Simulation summary

| Compound | Symmetry | System | Functional | Remark | Result |
|---|---|---|---|---|---|
| Pd2S | P63/mmc, hexagonal | - | PET-MAD-S 1.6 (machine-learned potential) | - | V/N 15.9 A^3/atom |
| Ba3Sr2ZnO6 | C2, monoclinic | - | DFT (PBEsol) | - | V/N 17.9 A^3/atom |
| Pb2SnTiO6 | Fm-3m, cubic | +2.25% (001) biaxial strain | DFT (PBEsol) | - | calculated VBM–CBM gap 2.20 eV |
| tetragonal BaWO4 | - | starting from the C2/c structure | DFT (r2SCAN) | doubtful: a label or description may not fit the structure that was computed | elastic stiffness constant C33 85.31 GPa; elastic stiffness constant C44 28.39 GPa; ΔE relative to I41/a 0.000 meV atom⁻¹ |